Simulation summary

According to r²SCAN+rVV10, an atomically thin sheet of ordered Ge0.5Si0.5CrTe3 (R3, no. 146) (layer count 1) has a maximum site-projected spin moment of 3.139 μ_B. According to GGA-PBEsol, FeLiCs4Br8 (P4/mmm, no. 123) (remark: doubtful: the moment doesn't fit the electron count, so bands are partly filled on this k-mesh) has a maximum site-projected spin moment of 2.516 μ_B. At the r²SCAN level, Al2Co3GeO8 (Imm2, no. 44) shows a maximum site-projected spin moment of 2.398 μ_B. At the r²SCAN+rVV10 level, germanium on the phosphorus site (Ge_{P}) (next to 2 Cd and 2 Ta) in TaGaCd2P4 (Pmm2, no. 25) (sublattice concentration 1/16) shows a maximum site-projected spin moment of 0.125 μ_B. According to GGA-PBEsol, an atomically thin sheet of scacchite (manganous chloride) (layer count 1) (remark: not the ground state) has a maximum site-projected spin moment of 4.376 μ_B. At the MS2 level, a neutral Al vacancy (site 2 of 3) in GaAlAs2 (P1) (24-atom cell) shows a maximum site-projected spin moment of 0.137 μ_B. According to r²SCAN+rVV10, GdYAl2O6 (R32) has a maximum site-projected spin moment of 6.757 μ_B. According to r²SCAN, Zn4MnSe5 (R3m, no. 160) has a maximum site-projected spin moment of 4.420 μ_B. At the GGA-PBEsol level, nitrogen on the oxygen site (N_{O}) (site 5 of 6) in YLa3O6 (Cm, no. 8) (doped with 8.33% nitrogen) (remark: doubtful) shows a maximum site-projected spin moment of 0.451 μ_B. At the GGA-PBE level, a (010)-oriented surface of CoMgF4 (Cmmm, no. 65) (6.6 Å slab) shows a maximum site-projected spin moment of 2.809 μ_B. At the GGA-PBE level, Ba2NiWO6 (Fm-3m) shows a maximum site-projected spin moment of 1.658 μ_B. In the lab, it shows an ordered moment of 2.3 μB (perovskite, for Ni, neutron diffraction). According to HSE, trirutile iron(III) tellurate (remark: not the ground state) has a maximum site-projected spin moment of 2.602 μ_B. When it is measured, the ordered moment is 4.19 μB (for Fe, 4.2 K). According to optB86b-vdW, a (110)-oriented surface of CoMoSi (F-43m, no. 216) (9.7 Å slab) has a maximum site-projected spin moment of 0.041 μ_B. According to GGA-PBEsol, CoZnCa2Si4O12 (C2, no. 5) has a maximum site-projected spin moment of 2.500 μ_B and a mixing enthalpy with respect to C2/c CaCoSi2O6 and C2/c CaZnSi2O6 of 5.825 meV atom⁻¹. According to vdW-DF2, an atomically thin sheet of FeAlP2S6 has a maximum site-projected spin moment of 2.946 μ_B. At the DFT-LDA level, a neutral Cr-on-Au antisite in AuCrO2 (C2/m) (32-atom cell) (remark: doubtful) shows a maximum site-projected spin moment of 2.891 μ_B.